1. Mo2IrNi (space group P4/mmm, #123): DFT (PBEsol) volume per atom 13.7 Å^3/atom